DFT results

crystal, symmetry, case, functional, remark, result
AuPd4Sc (100), Cmmm, 8.0-Å-thick slab, PBEsol, -, density of states within about 0.2 eV of the Fermi level 0.519 states/eV per atom
Pt3TeS2Se3, Cm, -, rVV10, -, density of states within about 0.2 eV of the Fermi level 0.224 states/eV per atom
Ni3Cu2Al5, Cmmm, -, SG4, -, density of states within about 0.2 eV of the Fermi level 0.261 states/eV per atom
ScZr2N3, P-3m1, -, r2SCAN+SOC, -, density of states within about 0.2 eV of the Fermi level 0.258 states/eV per atom
Mo3V (010), Immm, 6.5-Å-thick slab, N12, doubtful, density of states within about 0.2 eV of the Fermi level 1.251 states/eV per atom
GaFeMn2, Fm-3m, -, LDA, -, density of states within about 0.2 eV of the Fermi level 0.793 states/eV per atom; mean Fermi velocity 1.928 10⁵ m/s; spin polarisation near the Fermi level 45.84 %; largest spin moment on one atom 2.716 μB
Y2CoAg, P4/mmm, -, PBEsol, -, density of states within about 0.2 eV of the Fermi level 0.779 states/eV per atom; mean Fermi velocity 4.091 10⁵ m/s; spin polarisation near the Fermi level -1.28 %; largest spin moment on one atom 0.695 μB
FeScSi, P4/nmm, -, PBEsol, -, density of states within about 0.2 eV of the Fermi level 0.881 states/eV per atom; shear modulus (Hill average) 63.49 GPa; Young's modulus (Hill average) 162.7 GPa; elastic constant C11 220.8 GPa; elastic constant C12 68.75 GPa; elastic constant C13 88.97 GPa
Ag6Pt5, -, "slab model of the (100) surface, roughly 9 Å in thickness, a {211} face of the cubic parent, outermost platinum substituted with nickel", r2SCAN, -, density of states within about 0.2 eV of the Fermi level 0.666 states/eV per atom; spin polarisation near the Fermi level -43.06 %; largest spin moment on one atom 0.960 μB
Rh2W (010), Pnma, 8.7-Å-thick slab, WC, -, density of states within about 0.2 eV of the Fermi level 0.980 states/eV per atom
In2CuAu6 (001), P42/mnm, 4.0-Å-thick slab, r2SCAN, doubtful, density of states within about 0.2 eV of the Fermi level 0.438 states/eV per atom
IrY3 (010), Pnma, 4.6-Å-thick slab, optPBE-vdW, -, density of states within about 0.2 eV of the Fermi level 0.737 states/eV per atom
BaRh4Sn6, I-42m, "(001) surface, 4.8 Å film", HSE12s, -, density of states within about 0.2 eV of the Fermi level 0.474 states/eV per atom
Sn2Al3RhSc3, -, "slab model of the (10-10) surface, thickness ≈ 12 Å, indices referred to the ordered cell, Zr substituted for the outermost Sc", PBEsol, doubtful, density of states within about 0.2 eV of the Fermi level 0.339 states/eV per atom
Ag4Au, I4/m, -, r2SCAN, -, density of states within about 0.2 eV of the Fermi level 0.250 states/eV per atom
W3Mo2Ni, Amm2, -, HSE06, -, density of states within about 0.2 eV of the Fermi level 0.454 states/eV per atom